First-principles data

| crystal | symmetry | system | method | volume [Å^3/atom] |
|---|---|---|---|---|
| PdNi3Ge2Si2 | Pm | biaxially strained by +2.4% in the (100) plane | PBE+rVV10L | 14.0 |